Calculated properties

Tl3In5Se8 [P422] was studied in r²SCAN+rVV10, where its largest principal effective mass of holes equals 1.86 mₑ, its energy separation between the highest and second-highest valence bands at the VBM k-point equals 1.20 eV, its minimum energy separation to the next conduction band for states near the CBM equals 1.03 eV, its minimum splitting between the top two valence bands near the VBM equals 1.07 eV and its heavier-carrier mean m* equals 0.47 mₑ.
Within r²SCAN+rVV10, Li2AgCuTe4 [Pnma] (no spin) is found to have a ΔEf of -0.41 eV/atom.
NaAlTi3O8 [Cm] was studied in r2SCAN, where its ΔEf equals -3.19 eV/atom.
Within r2SCAN, ZnSn(BO3)2 [R-3] is found to have a volumetric mass density of 5.20 g/cc, a formation energy ΔEcp relative to the most competing phases of 9 meV per atom and a cohesive energy (E_coh) of 5.61 eV/atom.
Within r²SCAN+rVV10, ScCu2Si2 [I4/mmm] is found to have a volumetric mass density of 5.27 g/cc, a formation energy ΔEcp relative to the most competing phases of -35 meV per atom, a cohesive energy (E_coh) of 4.96 eV/atom and an electronic DOS g(EF) of 0.20 per eV per atom.
Within r2SCAN, TiMoNi6 [P-6m2] is found to have an average volume per atom of 11.5 Å³ per atom.
Within r²SCAN, intrinsic part, bands filled at 300 K, HfCu2P2 [P-3m1] is found to have a spin Hall conductivity σSH from the r2SCAN meta-GGA of -90 ħ/e S/cm and a r²SCAN intrinsic SHC for a spin current polarized along its flow direction of 42 ħ/e S/cm.
Hf3P [I-4] was studied in r2SCAN, where its current spin polarization (I_maj − I_min)/(I_maj + I_min) equals 0.0 %, its smallest principal value of the plasma frequency tensor equals 1.38 eV, its maximum directional plasma frequency ωp,max equals 1.85 eV, its ρ × λ equals 42.8 10⁻¹⁶ Ω m², its (ρλ)_min (best transport axis) equals 32.1 10⁻¹⁶ Ω m² and its worst-axis ρλ product equals 51.5 10⁻¹⁶ Ω m².